otherwise clean Ge(001)-2×1, reaction GeH3* → GeH2* + H* (decomposition of an adsorbed fragment; the group's H moves to a surface Ge atom that is three or more bonds from its site, and its Ge atom bonds to a surface Ge atom that is two bonds from its site) at the two atoms of one dimer (Ge-GeH3 and Sn-H), 2.56 nm² cell
functional: RPBE//r2SCAN+rVV10
remark: r2SCAN+rVV10 missed its lab check on barriers; a lower path may exist; the saddle covers only part of the step
activation energy Ea: 1.26 eV

am-Al₂O₃ with a surface OH concentration of 7.2 per nm², C atom (in C6H19AlN3; bonded to 3 H and N; C-N 1.48 Å; one of 2 alike) of reacted Al(NMe2)3 (turned into C6H19AlN3 (with H from the slab, on Al and O)), coverage 0.90 per nm²
functional: r2SCAN on r2SCAN+rVV10 geometries
remark: one small patch, and a learned potential made the glass; the surface is metastable, as it has a lower form; other products may be lower
ground-state q_Bader(C): 0.32 e
final-state Bader charge of C, including the core-hole charge: -0.76 e
Bader electrons gained by the adsorbate upon core-hole creation (overestimates the charge transfer): 0.10
full span of initial-state C 1s XPS shifts within the set of like atoms (highest − lowest): 0.25 eV

amorphous 4:2:3 indium-gallium-zinc oxide, O atom (bonded to 2 In and 1 Ga; to 2 In and 2 Ga without the defect; 3.03 Å from the defect) at an O vacancy holding one H (charge +1; as H on metal; the missing O was bonded to 1 In, 1 Ga and 1 Zn; nearest metals Ga at 2.0 Å, Zn at 2.0 Å, In at 2.2 Å, In at 3.2 Å and In at 3.3 Å)
functional: r2SCAN
remark: such values missed their lab check; a learned potential made the glass; includes a lasting rearrangement of the glass
NQCC C_Q for ¹⁷O: 4.65 MHz
EFG asymmetry parameter η: 0.48

Cl* on Cu(111)
functional: rev-vdW-DF2
change in zero-point energy upon adsorption: 0.03 eV
net Bader charge of the adsorbate: -0.50 e
adsorption-induced work function change at a coverage of one adsorbate per 0.9 nm²: 0.09 eV
ω_max of the adsorbate (harmonic): 214 1/cm

amorphous In-Ga-Zn oxide (In:Ga:Zn = 5:1:3), O atom (bonded to 2 In and 1 Zn; to 3 In and 1 Zn without the defect; 3.30 Å from the defect) at an O vacancy (charge +2; the missing O was bonded to 3 In and 1 Zn; nearest metals Zn at 2.1 Å, In at 2.5 Å, In at 2.8 Å, In at 2.9 Å and Zn at 3.2 Å)
functional: HSE06 on r2SCAN geometries
remark: such values missed their lab check; a learned potential made the glass; includes a lasting rearrangement of the glass
NQCC C_Q for ¹⁷O: 5.06 MHz

Si–N scission by HF(aq) at Si(OH)₂-NH in cyclo-Si(OH)₂NH(SiH₂NH) (Si3N4 cluster model), 3 further explicit waters, etchant at 1 mol/L, direct path with no adduct
functional: ωB97M-V/C-PCM//B3LYP-D4
remark: this method missed its lab check; ωB97M-V's Si-N barriers are far below those from measured etch rates
ΔG‡(25 °C, largest rise from reactants or any earlier minimum, incl. off-path): 57.6 kJ mol⁻¹
log10 of the Eyring rate constant per bond (s⁻¹) at 25 °C and 1 M etchant: 2.7

low-density a-InGaZnO₄ model with ρ = 4.75 g·cm⁻³, O vacancy (charge +1; the missing O was bonded to 2 In and 1 Ga; nearest metals Ga at 1.7 Å, In at 2.0 Å, In at 2.3 Å, Ga at 3.3 Å and Zn at 3.8 Å)
functional: HSE06 on r2SCAN geometries
remark: not checked against measurements; a learned potential made the glass; this form is never the stable one in HSE06
standard deviation of the full EPR spectrum due to In, Ga and H hyperfine splittings: 127.9 mT
overall ESR hyperfine broadening from In, Ga and H nuclei (standard deviation σ, single dominant nucleus excluded): 39.7 mT
spin PR (fraction of the ~170-atom supercell): 0.059

gaseous MoO2Br2⁻, doublet, anion of: dibromodioxomolybdenum
functional: ωB97X-D3(BJ)
Hirshfeld charge on Mo: 0.61 e
Hirshfeld charge per O atom: -0.45 e
Hirshfeld charge per Br atom: -0.36 e
integrated spin density on the Mo atom (Hirshfeld partitioning): 0.78
Hirshfeld spin population on each O atom: 0.03
Hirshfeld spin population on each Br atom: 0.08

amorphous SiO2, reaction Si-O + H2S → Si-SH + H-O of one molecule with one Si-O bond, at one 1.64 Å bond picked for a low transition state, with the attacked Si bonded to 4 O, and the leaving O to 2 Si at an angle of 128° to the bond
functional: r2SCAN+rVV10
remark: this method missed its lab check on reaction energies; a learned potential made the glass
energy change on reaction, starting from the free gas and the gas-free glass (negative when favoured): 0.21 eV

non-crystalline In-Ga oxide of metal composition In:Ga = 1:1, Ga atom (bonded to 4 O; 2.80 Å from the defect) at an O vacancy holding one H (charge +1; as H on metal; the missing O was bonded to 1 In and 2 Ga; nearest metals Ga at 1.7 Å, In at 2.2 Å, Ga at 2.8 Å, In at 3.4 Å and Ga at 3.6 Å)
functional: r2SCAN
remark: not checked against measurements; a learned potential made the glass; includes a lasting rearrangement of the glass; without the cell's charged background, about 0.2 eV higher per unit of positive charge; with the core hole its sign may differ
Ga 1s XPS binding energy shift (initial-state approximation) referenced to the mean of all Ga sites in the defect-free film: 0.33 eV
defect-induced initial-state shift in the Ga 1s binding energy of the same atom: 0.09 eV

amorphous 2:1:1 indium-gallium-zinc oxide, Ga atom (bonded to 5 O; 3.84 Å from the defect) at an O vacancy (charge +2; the missing O was bonded to 4 In; nearest metals In at 2.1 Å, In at 2.5 Å, In at 2.6 Å, In at 2.7 Å and Zn at 3.6 Å)
functional: LAK on r2SCAN geometries
remark: such values missed their lab check; a learned potential made the glass
⁷¹Ga quadrupole coupling constant (C_Q): -13.1 MHz

amorphous Ga₂O₃, O atom (bonded to 3 Ga; 3.88 Å from the defect) at interstitial H (charge +1; as a hydroxyl; nearest metals Ga at 2.4 Å, Ga at 2.6 Å, Ga at 2.6 Å, Ga at 3.1 Å and Ga at 3.4 Å)
functional: HSE06 on r2SCAN geometries
remark: such values missed their lab check; a learned potential made the glass; includes a lasting rearrangement of the glass
NQCC C_Q for ¹⁷O: 5.58 MHz

Ir (Fm3̄m), gallium replacing iridium at the intrinsic stacking fault on the (111) plane
functional: RPBE on r2SCAN geometries
remark: not checked against measurements
ΔE_seg (site adjacent to the fault plane, nearest position, negative = segregation favored): -0.264 eV

wurtzite ZnO (P6₃mc), carbon at the zinc position, charge +2, C relaxed off the site
functional: PBEsol
distance r(C–O) to the nearest O (counting atoms neighbouring C or its initial position): 1.31 Å
C–O distance for the 2nd to 3rd nearest O atoms among the neighbors of C and of its initial site: 1.32 Å
interatomic distance between C and the 4th nearest of the oxygen atoms neighboring it or its starting position: 2.61 Å

(2×2)-O_hcp/Ru(0001) at θ_O = 0.25, C atom (in C4H12N2Si; bonded to 3 H and N; C-N 1.48 Å; one of 2 alike) of reacted SiH2(NMe2)2 (split into C4H12N2Si (on O and Ru) and 2 × H (on Ru)), coverage 0.99 per nm²
functional: r2SCAN ΔSCF on r2SCAN+rVV10 geometries
remark: its lab check passed, but had no case like this; other products may be lower
C 1s BE (vs. EF, one-point calibration to experiment): 285.15 eV

isolated neutral Cr–Sr atom pair, lowest electronic state found, classical scattering by the repulsive part of the potential, Cr striking Sr at rest, by laboratory energy
functional: scalar-relativistic r2SCAN
remark: not checked against measurements
nuclear contribution to the stopping cross section at 159 eV: 291 eV Å²
nuclear contribution to the stopping cross section at 478 eV: 542 eV Å²
nuclear contribution to the stopping cross section at 1593 eV: 974 eV Å²
nuclear contribution to the stopping cross section at 4780 eV: 1450 eV Å²

YIr₄B₄ (P4₂/n), r2SCAN structure
functional: PBEsol
average Fermi velocity: 3.47 ×10⁵ m/s

4H-SiC (P6₃mc), boron at the silicon position, on the hexagonal site of Si, net spin 1 μB at charge 0 and 0 μB at charge -1
functional: r2SCAN
remark: such barriers missed their lab check, and real ones can be far lower
classical barrier to electron trapping by the defect in charge state 0, from configuration-coordinate curves: 1.16 eV

clean (1̄11)-oriented monoclinic ZrO₂ surface, C atom (in C9H24HfN3; bonded to 3 H and C; one of 3 alike) of the adsorbed product of the step Hf(NEtMe)4 → Hf(NEtMe)3* + NEtMe*, coverage 0.75 per nm²
functional: r2SCAN on r2SCAN+rVV10 geometries
remark: the product may have lower forms
ground-state q_Bader(C): -0.04 e
final-state Bader charge of C, including the core-hole charge: -1.09 e
Bader electrons gained by the adsorbate upon core-hole creation (overestimates the charge transfer): 0.18
full span of initial-state C 1s XPS shifts within the set of like atoms (highest − lowest): 0.28 eV

zinc-blende GaAs (F4̄3m), interstitial tungsten atom, in its lowest form at each charge
functional: DD-r2SCAN
relaxation volume ΔV_rel of the +1 charge state, Fermi energy at the valence band edge: 9.6 Å³
relaxation volume at charge +1, Fermi level at the bottom of the conduction band: 27.8 Å³
change in formation energy per unit tensile biaxial strain in the (001) plane for charge state +1 with the Fermi level at the valence band maximum: -51 meV/%
strain derivative of the defect formation energy for uniaxial stress along [110] (tensile strain positive), charge state +1, EF at the VBM, minimum over defect orientations: -34 meV/%
maximum strain derivative of the defect formation energy over orientations, uniaxial tension along [110], charge state +1, Fermi level at the VBM: -17 meV/%

gaseous Be(OH)⁺, singlet, cation of: hydroxoberyllium
functional: ωB97X-D3(BJ)
r(Be-O): 1.328 Å

B1 MgO, interstitial gallium diffusion, path: the lowest for long-range travel, charge +3
functional: HSE06
remark: not checked against measurements
migration barrier: 0.70 eV

bare Pt(111), MoO2Br2 adsorbed, 1.07 nm² cell
functional: transition-state theory on optB88-vdW//r2SCAN+rVV10
remark: not checked against measurements; its electronic state is in doubt; the adsorbed molecule has a nearly broken bond
Arrhenius activation energy Ea,des for desorption of the intact molecule, T = 250 °C: 1.48 eV
log10 k_des (k_des in s⁻¹) for desorption of the intact molecule at 150 °C: -0.1
log10 k_des (k_des in s⁻¹) for desorption of the intact molecule at 250 °C: 3.3
log10 k_des (k_des in s⁻¹) for desorption of the intact molecule at 350 °C: 5.6
log10 k_des (k_des in s⁻¹) for desorption of the intact molecule at 450 °C: 7.2

amorphous Pd₈₀Si₂₀ with one added Mo atom, relaxed from the largest voids, mean over sites
functional: r2SCAN
remark: this method missed its lab check; a learned potential made the glass; the electronic state varies in some hops; single hops understate the barrier to diffusion
activation energy of the lowest-barrier elementary jump: 0.96 eV

gas-phase ion-pair formation e⁻ + Si(NHtBu)2 → Si(NHtBu)⁻ + NHtBu⁺ (rearranged) + e⁻
functional: r2SCAN-D4//ωB97X-D3(BJ)
remark: not checked against measurements; a ground state's spin is unsure
thermochemical onset at 0 K: 8.52 eV

Os grown pseudomorphically on Ni(100)
functional: PBEsol
remark: the same calculation in r2SCAN+rVV10 missed its lab check on wetting
per-atom energy of deposited monolayer 1 relative to the unstrained bulk metal (negative if the film wets the substrate): 0.93 eV
ΔE per atom for adding monolayer 2 from unstrained bulk metal: 1.23 eV
ΔE per atom for adding monolayer 3 from unstrained bulk metal: 0.85 eV
formation energy of the first monolayer per unit area, from the bulk metal and the bare substrate: 2.48 J/m²
energy released per atom on forming the first monolayer from free gas-phase atoms (positive if exothermic): 8.53 eV
ΔE_bury per atom (first ML beneath one substrate layer): -0.19 eV

gaseous Cu(acac)(CNMe), name: (acetylacetonato)(methyl isocyanide)copper
functional: ωB97M-V without VV10//ωB97X-D3(BJ)
remark: not checked against measurements
isotropic static electronic polarizability: 19.5 Å³

hydrogenated amorphous silicon carbonitride (a-SiCN:H, 39 at.% H, Si₃₆N₂₂C₂₈H₅₄ cell), one He atom, at one cell's bottleneck, centred 2.11 Å from the nearest atom of the undisturbed glass, closest contact He to H 2.24 Å, at the transition state
functional: r2SCAN+rVV10
remark: the glass is a bond-switching model
Bader atomic charge Q(He): -0.02 e
largest shift in position of a host atom: 0.14 Å
energy cost of deforming the glass: 0.01 eV

single Rh adatom on a pseudomorphic Cu monolayer on Rh(111)
functional: transition-state theory on RPBE with PBEsol's prefactor
remark: not checked against measurements; the added element's arrangement is assumed
Γ_hop per path in the easiest direction at 25 °C: 8.9e+10 s⁻¹

gas-phase dissociative electron attachment e⁻ + HfEtCl3 → HfEtCl2⁻ + Cl
functional: CCSD(T)//ωB97X-D3(BJ)
remark: not checked against measurements
thermochemical onset at 0 K: 4.23 eV

β-Si₃N₄ (P6₃/m), scandium at the silicon position
functional: r2SCAN with HSE06 band edges
remark: a further charge may be stable; a charge may not be stable; the carriers may be the host's own; this method missed its lab check
lowest stable defect charge state: -2 e

isolated neutral Sr–Mo atom pair, lowest electronic state found, relative to the separate atoms
functional: scalar-relativistic Hartree-Fock
remark: not checked against measurements
two-body interaction energy at 0.8 Å separation: 499.8 eV
two-body interaction energy at 0.9 Å separation: 319.5 eV
two-body interaction energy at 1 Å separation: 206.7 eV
two-body interaction energy at 1.1 Å separation: 134.7 eV
two-body interaction energy at 1.2 Å separation: 89.31 eV
two-body interaction energy at 1.3 Å separation: 60.25 eV